Simulation summary

Compound  Symmetry  Case  Theory  Remark  Result
AlF3(11-20) (R-3c) with a BaNbO3(110) (Pm-3m) overlayer  -  -  r2SCAN+rVV10  -  shortest interfacial contact distance 1.73 Å; interface dipole potential step ΔV -2.47 eV
GeO2(110) (P42/mnm)/SiB3(010) (Imma) heterojunction  -  -  r2SCAN+rVV10 with HSE06 band edges  -  VBO (GeO2 − SiB3) -2.44 eV; CBO (GeO2 − SiB3) -0.880 eV
AlSb(110) (F-43m) with a MoO2(101) (P42/mnm) overlayer  -  -  r2SCAN+rVV10  this method failed a lab check: work of separation  ideal work of separation 1.15 J m-2
HfO2(010) (Pbca) with an AlN(11-20) (P63mc) overlayer  -  -  r2SCAN+rVV10  -  ideal work of separation 4.75 J m-2; shortest interfacial contact distance 1.76 Å; interface dipole potential step ΔV -0.910 eV
W(110) on LiTaO3(10−10) (lithium niobate structure)  -  -  r2SCAN+rVV10 with HSE06 band edges  -  Schottky barrier height for electrons 1.02 eV
I41md TaP(001) on P63mc GaN(10-10)  -  -  r2SCAN+rVV10  -  shortest interfacial contact distance 2.05 Å; interface dipole potential step ΔV 0.253 eV
Fm-3m CaF2(110) on I-42d ZnSnP2(100), fit 2  -  -  r2SCAN+rVV10  -  ideal work of separation 0.169 J m-2; shortest interfacial contact distance 3.04 Å; interface dipole potential step ΔV 0.202 eV
Pm-3m ScRh3(111) on P63mc AlN(11-20)  -  -  r2SCAN+rVV10  this method failed a lab check: work of separation  ideal work of separation 2.56 J m-2
Ti3P  I-4, #82  (001) slab  r²SCAN  -  work function 3.94 eV
NaI(100) (Fm-3m)/HgCdTe2(001) (P-4m2) [zincblende (100)] heterojunction  -  -  r2SCAN+rVV10 with HSE06 band edges  -  VBO (NaI − HgCdTe2) -1.34 eV; CBO (NaI − HgCdTe2) 2.70 eV
HgF2(100) (Fm-3m) with a Co(100) (Fm-3m) overlayer  -  -  r2SCAN+rVV10  -  shortest interfacial contact distance 1.97 Å; interface dipole potential step ΔV -3.01 eV
YH2(110) (Fm-3m)/GeTe(11-20) (R3m)  -  -  r2SCAN+rVV10 with HSE06 band edges  this method failed a lab check: a barrier's change between two metals on one substrate  Schottky barrier height for electrons 0.327 eV
amorphous PTaO5 on 4H-SiC  -  -  r²SCAN  a learned potential made the glass  insulator mass density ρ 4.31 g/cm^3; relative permittivity of the insulating film at optical frequencies 2.86
PdSe2 on MoSSe  -  -  HSE06 with r2SCAN's spin-orbit shift  -  calculated band gap of MoSSe 1.94 eV; calculated band gap of PdSe2 2.25 eV
Si(110) (Fd-3m) with a BaSnO3(100) (Pm-3m) overlayer, coincidence cell 2  -  -  r2SCAN+rVV10  -  ideal work of separation 2.68 J m-2; shortest interfacial contact distance 1.66 Å; interface dipole potential step ΔV -1.01 eV
In2AsP(110) covered by TaN  -  -  r2SCAN with HSE06 band edges  this method failed a lab check: a barrier's change between two contacts on one III–V crystal; this method failed a lab check: a barrier's change between two nitrides or other such compounds on Si or Ge  Schottky barrier height for electrons -0.187 eV; Schottky barrier height for holes 0.938 eV